Simulation summary

At the RPBE level, Cl₂ on a distorted clean cubic TaN(100) surface (coverage 0.65 per nm², reacted: split into 2 × Cl (on Ta), 1 Cl-Cl bond opened) (remark: the thin slab distorts; the surface is metastable, as it has a lower form) shows a length of the shortest adsorbate-to-surface Cl-Ta bond of 2.38 Å.